Computed values

crystal	space group	system	method	remark	surface energy [J/m2]
Bi8Zr3Ti5O28	P1, triclinic	(010)-oriented surface	r²SCAN	-	0.9
1T-GeTe2	P-3m1	(11-21) surface	r2SCAN+D4	perhaps lowered by a distortion	0.1
BaAg4Cd	Cmmm	(010) surface	PBEsol	-	0.7
Cs2TlAsTe3	P2_13, cubic	(310)-oriented surface	r2SCAN+rVV10	perhaps lowered by a distortion	0.3
BaPbF6	R-3, rhombohedral	(41-50)-oriented surface	r²SCAN	-	0.3
monoclinic GaTe	C2/m	(20-1) surface	r2SCAN+rVV10	-	0.1
BaSrAuP	F-43m, cubic	(111)-oriented surface	r2SCAN+rVV10	may be polar	0.8
HfBeGe	P6_3/mmc, hexagonal	(11-24)-oriented surface	r²SCAN	-	1.9
γ-CuI	F-43m, cubic	(211)-oriented surface	r²SCAN	-	0.2
Pb6ZrO8	P21/c	(100) surface	r²SCAN	-	0.0
SnGeS2	P2_1, monoclinic	(010)-oriented surface	r2SCAN+rVV10	-	0.4
α-TiO	C2/m	(010) surface	r²SCAN	-	1.4
Ba3CaTe2S3	P63/m	(11-20) surface	r2SCAN+rVV10	-	0.5
HgGeSe3	P2221	(210) surface	r2SCAN+rVV10	perhaps lowered by a distortion	0.4
Li2Cu5S5	R-3m, rhombohedral	(0001)-oriented surface	r²SCAN	-	0.3
Zr3Os2AuSb3	Imm2, orthorhombic	(132)-oriented surface	PBEsol	may be polar	1.7